- missing O atom with 2 F atoms added, near the boundary of monoclinic HfO2(001) on amorphous SiO2, at a depth of 0.7 Å in monoclinic HfO2 from interface 1: TASK (remark: one site in one model; shallow levels aren't counted; includes a wider rearrangement of the stack) q_stable at EF = E_VBM of monoclinic HfO2 2 e, lowest-formation-energy charge state for EF at the conduction band edge of m-HfO2 0.00 e